Calculated properties

Calculations on monoclinic C12H10FN3O (#4) with r2SCAN + SOC yield a spin-splitting energy ΔE (VB) of 0.00 meV and a conduction-band spin splitting of 0.00 meV.
With r2SCAN + SOC, we obtain for orthorhombic As1 Cl2 Cs5 S4 (#38) a spin-splitting energy ΔE (VB) of 1 meV and a conduction-band spin splitting of 1 meV.
With r2SCAN + SOC, we obtain for tetragonal Br1 La1 O5 Te2 (#139) a spin-splitting energy ΔE (VB) of 0.00 meV, a valence-band spin-splitting constant of 0.00 eV Å, a conduction-band spin splitting of 0.00 meV and a conduction-band spin-splitting coefficient α of 0.00 eV Å.
Calculations on langasite-type Ba3Ga2Ge4O14 with r2SCAN + SOC yield a spin-splitting energy ΔE (VB) of 14 meV and a conduction-band spin splitting of 0.00 meV.
With r2SCAN + SOC, we obtain for orthorhombic Cs2 P2 Ti1 (#72) a spin-splitting energy ΔE (VB) of 0.00 meV, a valence-band spin-splitting constant of 0.00 eV Å, a conduction-band spin splitting of 0.00 meV and a conduction-band spin-splitting coefficient α of 0.00 eV Å.
Calculations on tetragonal Ca1 F8 Hf1 Li2 (#82) with r2SCAN + SOC yield a spin-splitting energy ΔE (VB) of 1 meV and a conduction-band spin splitting of 18 meV.
With r2SCAN + SOC, we obtain for rhombohedral C22H28Cl6O9 (#160) a spin-splitting energy ΔE (VB) of 0.00 meV and a conduction-band spin splitting of 0.00 meV.
With r2SCAN + SOC, we obtain for tetragonal F5 Li1 Th1 (#88) a spin-splitting energy ΔE (VB) of 0.00 meV, a valence-band spin-splitting constant of 0.00 eV Å, a conduction-band spin splitting of 0.00 meV and a conduction-band spin-splitting coefficient α of 0.00 eV Å.
With r2SCAN + SOC, we obtain for NaTlP2O7 (P-1) a spin-splitting energy ΔE (VB) of 0.00 meV, a valence-band spin-splitting constant of 0.00 eV Å, a conduction-band spin splitting of 0.00 meV and a conduction-band spin-splitting coefficient α of 0.00 eV Å.
Calculations on triclinic C16H13N3S (#2) with r2SCAN + SOC yield a spin-splitting energy ΔE (VB) of 0.00 meV, a valence-band spin-splitting constant of 0.00 eV Å, a conduction-band spin splitting of 0.00 meV and a conduction-band spin-splitting coefficient α of 0.00 eV Å.
With r2SCAN + SOC, we obtain for Ba2LaAlTe5 (Cmc21) a spin-splitting energy ΔE (VB) of 0.00 meV, a valence-band spin-splitting constant of 0.15 eV Å, a conduction-band spin splitting of 0.00 meV and a conduction-band spin-splitting coefficient α of 0.29 eV Å.
Calculations on rhombohedral Ba1 Bi1 Br1 Ca1 (#166) with r2SCAN + SOC yield a spin-splitting energy ΔE (VB) of 0.00 meV, a valence-band spin-splitting constant of 0.00 eV Å, a conduction-band spin splitting of 0.00 meV and a conduction-band spin-splitting coefficient α of 0.00 eV Å.
Calculations on triclinic As2 Pt1 Si3 (#1) with r2SCAN + SOC yield a spin-splitting energy ΔE (VB) of 26 meV, a conduction-band spin splitting of 3 meV and a conduction-band spin-splitting coefficient α of 0.18 eV Å.
Calculations on orthorhombic Ba1 Cd1 F6 Mg1 (#74) with r2SCAN + SOC yield a spin-splitting energy ΔE (VB) of 0.00 meV, a valence-band spin-splitting constant of 0.00 eV Å, a conduction-band spin splitting of 0.00 meV and a conduction-band spin-splitting coefficient α of 0.00 eV Å.
Calculations on cubic Br8 Pb3 Ra1 (#221) with r2SCAN + SOC yield a spin-splitting energy ΔE (VB) of 0.00 meV, a valence-band spin-splitting constant of 0.00 eV Å, a conduction-band spin splitting of 0.00 meV and a conduction-band spin-splitting coefficient α of 0.00 eV Å.
With r2SCAN + SOC, we obtain for Mg2SeBr2 (P-3m1) a spin-splitting energy ΔE (VB) of 0.00 meV, a valence-band spin-splitting constant of 0.00 eV Å, a conduction-band spin splitting of 0.00 meV and a conduction-band spin-splitting coefficient α of 0.00 eV Å.
Calculations on orthorhombic Br3 Cu2 Tl1 (#63) with r2SCAN + SOC yield a spin-splitting energy ΔE (VB) of 0.00 meV, a valence-band spin-splitting constant of 0.00 eV Å, a conduction-band spin splitting of 0.00 meV and a conduction-band spin-splitting coefficient α of 0.00 eV Å.
Calculations on orthorhombic trilithium phosphate (#62) with r2SCAN + SOC yield a spin-splitting energy ΔE (VB) of 0.00 meV, a valence-band spin-splitting constant of 0.00 eV Å, a conduction-band spin splitting of 0.00 meV and a conduction-band spin-splitting coefficient α of 0.00 eV Å.
With r2SCAN + SOC, we obtain for NaNO2 (Imm2) a spin-splitting energy ΔE (VB) of 0.00 meV and a conduction-band spin splitting of 1 meV.
With r2SCAN + SOC, we obtain for monoclinic O11 Te3 Th2 (#14) a spin-splitting energy ΔE (VB) of 0.00 meV, a valence-band spin-splitting constant of 0.00 eV Å, a conduction-band spin splitting of 0.00 meV and a conduction-band spin-splitting coefficient α of 0.00 eV Å.
Calculations on orthorhombic Cl5 Rb1 Ti1 (#44) with r2SCAN + SOC yield a spin-splitting energy ΔE (VB) of 0.00 meV and a conduction-band spin splitting of 4 meV.
With r2SCAN + SOC, we obtain for monoclinic Ba2 Ca1 P2 (#14) a spin-splitting energy ΔE (VB) of 0.00 meV, a valence-band spin-splitting constant of 0.00 eV Å, a conduction-band spin splitting of 0.00 meV and a conduction-band spin-splitting coefficient α of 0.00 eV Å.
Calculations on triclinic C26H34N4O6S2 (#2) with r2SCAN + SOC yield a spin-splitting energy ΔE (VB) of 0.00 meV, a valence-band spin-splitting constant of 0.00 eV Å, a conduction-band spin splitting of 0.00 meV and a conduction-band spin-splitting coefficient α of 0.00 eV Å.
With r2SCAN + SOC, we obtain for C2H4Ba2F2O6S2 (P21/c) a spin-splitting energy ΔE (VB) of 0.00 meV, a valence-band spin-splitting constant of 0.00 eV Å, a conduction-band spin splitting of 0.00 meV and a conduction-band spin-splitting coefficient α of 0.00 eV Å.
Calculations on Ge5Te4S (Imm2) with r2SCAN + SOC yield a spin-splitting energy ΔE (VB) of 120 meV and a conduction-band spin splitting of 38 meV.
With r2SCAN + SOC, we obtain for orthorhombic vanadia (#63) a spin-splitting energy ΔE (VB) of 0.00 meV, a valence-band spin-splitting constant of 0.00 eV Å, a conduction-band spin splitting of 0.00 meV and a conduction-band spin-splitting coefficient α of 0.00 eV Å.
With r2SCAN + SOC, we obtain for trigonal Cd2 Cs3 O6 Pa1 (#164) a spin-splitting energy ΔE (VB) of 0.00 meV, a valence-band spin-splitting constant of 0.00 eV Å, a conduction-band spin splitting of 0.00 meV and a conduction-band spin-splitting coefficient α of 0.00 eV Å.
Calculations on triclinic C9H9N3O2 (#2) with r2SCAN + SOC yield a spin-splitting energy ΔE (VB) of 0.00 meV, a valence-band spin-splitting constant of 0.00 eV Å, a conduction-band spin splitting of 0.00 meV and a conduction-band spin-splitting coefficient α of 0.00 eV Å.
With r2SCAN + SOC, we obtain for In2TiF6 (C2/m) a spin-splitting energy ΔE (VB) of 0.00 meV, a valence-band spin-splitting constant of 0.00 eV Å, a conduction-band spin splitting of 0.00 meV and a conduction-band spin-splitting coefficient α of 0.00 eV Å.
With r2SCAN + SOC, we obtain for tetragonal Ba4 P2 Se1 (#141) a spin-splitting energy ΔE (VB) of 0.00 meV, a valence-band spin-splitting constant of 0.00 eV Å, a conduction-band spin splitting of 0.00 meV and a conduction-band spin-splitting coefficient α of 0.00 eV Å.
With r2SCAN + SOC, we obtain for monoclinic Ag1 Se3 Sr1 Y1 (#11) a spin-splitting energy ΔE (VB) of 0.00 meV, a valence-band spin-splitting constant of 0.00 eV Å, a conduction-band spin splitting of 0.00 meV and a conduction-band spin-splitting coefficient α of 0.00 eV Å.
Calculations on Na2ReO3 (P63/mcm) with r2SCAN + SOC yield a spin-splitting energy ΔE (VB) of 0.00 meV, a valence-band spin-splitting constant of 0.00 eV Å, a conduction-band spin splitting of 0.00 meV and a conduction-band spin-splitting coefficient α of 0.00 eV Å.